First-principles data

- Sn4Ir4MgLi (P21/m, No. 11), superlattice period 2 + 2: PBEsol near-Fermi-level density of states (DOS, window half-width ≈ 0.4 eV) 0.411 states/eV per atom
- Bi2SnGa2 (I4/mmm, No. 139): r²SCAN near-Fermi-level density of states (DOS, window half-width ≈ 0.4 eV) 0.463 states/eV per atom
- TiZrBa2O6 (P4/mmm, No. 123), superlattice period 1 + 1: r²SCAN (remark: doubtful) hole conductivity effective mass (directional harmonic mean) 1.299 m_e
- MnFeAl4 (P4/mmm): PBEsol lattice constant a 2.991 Å, c-axis length 8.539 Å, mass per unit volume 4.755 g/cm3, nearest-neighbor distance averaged over all atoms 2.486 Å, mean interatomic distance between manganese and its 8 nearest neighbouring atoms 2.495 Å